Calculated properties

Σ13 (320)[001] symmetric tilt grain boundary in fcc Cu, pulled along its normal at 0 K with the lateral lattice held, 50-site bicrystal 3.6 Å across at its narrowest with boundaries 13 Å apart, 450 eV cutoff, strain counted from the clean bicrystal's length, tension positive
functional: RPBE
normal stress σ at a strain of 14.25%: 13.2 GPa